Calculated properties

Task: estimate the PBEsol+DMFT result for tetragonal Co3 Ga4 Mn1 in No. 123.
Answer: long-time d-shell moment in the paramagnet (maximum over sites) 2.374 μ_B and largest instantaneous d-shell magnetic moment 2.857 μ_B

Task: estimate the PBEsol+DMFT result for the (001) surface of Cr2Al3 in P4132 (6.5 Å film).
Answer: long-time d-shell moment in the paramagnet (maximum over sites) 1.889 μ_B and largest instantaneous d-shell magnetic moment 2.707 μ_B

Task: estimate the PBEsol+DMFT result for the tetragonal Cu2 Fe1 Pt1 (110) surface in No. 99 (thickness t = 3.8 Å).
Answer: long-time d-shell moment in the paramagnet (maximum over sites) 2.817 μ_B and largest instantaneous d-shell magnetic moment 2.945 μ_B

Q: What does PBEsol+DMFT give for a neutral vacant molybdenum site (site 1 of 4) in trigonal Mo4 S1 Se2 Te5 in No. 156 (36-atom host supercell)?
A: The long-time d-shell moment in the paramagnet (maximum over sites) is 0.244 μ_B and the largest instantaneous d-shell magnetic moment is 1.801 μ_B.